Simulation summary

(100) HfZrSn surface (space group P4/nmm), 10.2 Å thick by r²SCAN+rVV10 (remark: doubtful: it includes the strain energy of another functional's geometry) -> surface energy 2.0 J/m²
SrScP (space group P4/nmm), (100) surface, 4.2 Å film by HSE06 (remark: doubtful: it includes the strain energy of another functional's geometry) -> surface energy 0.7 J/m²
Fe2Co2Ge (space group R-3m), (0001) surface, 8.2 Å film by PBEsol -> surface energy 2.5 J/m²
(101) Mg2Au3Bi surface (space group P4/mmm), 9.5 Å thick by r²SCAN+SOC (remark: doubtful: it includes the strain energy of another functional's geometry) -> surface energy 0.9 J/m²
(101) Hf4IrAs surface (space group P4/mcc), 6.3 Å thick by r²SCAN -> surface energy 1.9 J/m²
(001) orthorhombic YInO3 surface, 8.2 Å thick by r²SCAN -> surface energy 1.5 J/m²
InGa4P4As (space group Cm), (010) surface, 7.9 Å film by r²SCAN -> surface energy 0.8 J/m²
(101) ScGe surface (space group I4_1/amd), 7.6 Å thick by HISS (remark: doubtful: it includes the strain energy of another functional's geometry) -> surface energy 1.4 J/m²